Calculated properties

Q: What does LC-ωPBE-D3(BJ)/SMD//B3LYP-D4 give for the aqueous cleavage of the Si-N bond of SiF3-NHCH3 (a cluster model of SiCN) by acid hydrolysis with H3O⁺ (3 further explicit waters, etchant at 1 mol/L, associative path) (remark: this method missed its lab check; probably too high, as the hydronium must stay beside the bond)?
A: The Gibbs energy of the reactant complex relative to the separated reactants (25 °C) is 44.2 kJ/mol, the Gibbs energy of the first transition state relative to the separated reactants (Si-O forms, 25 °C) is 49.8 kJ/mol, the Gibbs energy of the first intermediate relative to the separated reactants (adduct, 25 °C) is -18.5 kJ/mol, the Gibbs energy of the second transition state relative to the separated reactants (H transfer, 25 °C) is -19.4 kJ/mol, the Gibbs energy of the second intermediate relative to the separated reactants (adduct, 25 °C) is -36.4 kJ/mol and the Gibbs energy of the third transition state relative to the separated reactants (Si-N breaks and H transfer, 25 °C) is 24.8 kJ/mol.

Task: estimate the PBE0-D3(BJ)/SMD//B3LYP-D4 result for the aqueous cleavage of the Ge-Ge bond of Ge(GeH3)3-GeH3 (a cluster model of germanium) by HF with H3O⁺ (3 further explicit waters, etchant at 1 mol/L, its parts already together, dissociative path) (remark: this method missed its lab check).
Answer: Gibbs energy of the reactant complex relative to the separated reactants (25 °C) 26.9 kJ/mol, Gibbs energy of the first transition state relative to the separated reactants (Ge-Ge breaks and 2 H transfers, 25 °C) 169.4 kJ/mol, Gibbs energy of the intermediate relative to the separated reactants (with the bond broken and nothing in its place, 25 °C) 129.3 kJ/mol, Gibbs energy of the second transition state relative to the separated reactants (Ge-F forms and 2 H transfers, 25 °C) 131.8 kJ/mol and Gibbs energy of the product complex relative to the separated reactants (25 °C) 53.6 kJ/mol